DFT results

formula, symmetry, method, result
orthorhombic Ba₃Ga₂Pb₂, Immm, r2SCAN, resistivity–mean free path product along the worst axis 267 ×10⁻¹⁶ Ω m²
MnPd2Ag, P4/mmm, r2SCAN, elastic stiffness C11 190 GPa; elastic stiffness C12 87.4 GPa; elastic stiffness C13 129 GPa; elastic stiffness C33 165 GPa; elastic stiffness C44 71.1 GPa; elastic stiffness C66 48.4 GPa
monoclinic IN₂NdPu, P2₁/m, r2SCAN, formation energy -1.62 eV atom⁻¹
rhombohedral Mg₈NaSr₃, R3m, r2SCAN, L* value 91; CIELAB a* -2; CIELAB b* 10; CIELAB chroma C* 10
Y3NiPd2In3, P-62m, r2SCAN, shear modulus 27.4 GPa; Young's modulus E 75.0 GPa; transverse contraction ratio 0.37; mass density 7.71 g/cm3; bulk modulus (K) 94.1 GPa; universal anisotropic index 2.1
monoclinic C₁₀H₁₀Cl₂Cr₂N₂O₆, P2₁/c, r2SCAN+rVV10, EFG tensor eigenvalue Vzz for N 1.65 ×10²¹ V/m²; η of the EFG at N 0.15; size of the N NMR quadrupolar coupling CQ 0.815 MHz; maximum nitrogen nuclear quadrupole resonance (NQR) frequency 0.642 MHz; EFG tensor eigenvalue Vzz for Cr 7.33 ×10²¹ V/m²; η of the EFG at Cr 0.04
MoFeGaC, P-3m1, r2SCAN, average Mo Bader charge 0.79 e; average Fe Bader charge 0.62 e; average Ga Bader charge -0.12 e; average C Bader charge -1.30 e
trigonal CrO₆OsRb, P312, r2SCAN, largest sphere-integrated spin magnetic moment 1.97 μB
ErPtSi, Pnma, r2SCAN, average Er Bader charge 1.69 e; average Pt Bader charge -1.79 e; average Si Bader charge 0.09 e
monoclinic As₂GaLiO₇, C2, r2SCAN, pressure derivative of the band gap 65.1 meV/GPa; computed band-gap deformation potential dE_g/d ln V -7.60 eV; computed volume deformation potential of the minimum direct band gap -7.00 eV; bulk modulus (K) 117 GPa
tetragonal B₂₅Mg₂, P-4n2, r2SCAN, elastic stiffness C11 491 GPa; elastic stiffness C12 78.5 GPa; elastic stiffness C13 49.2 GPa; elastic stiffness C33 501 GPa; elastic stiffness C44 174 GPa; elastic stiffness C66 204 GPa
Cu3Ti-type Cu₃Sn, -, r2SCAN, 400–700 nm absorption cross section per volume of a sphere in water in the small-particle limit 14 μm²/μm³; 700–1350 nm absorption cross section per volume of a sphere in water in the small-particle limit 6.4 μm²/μm³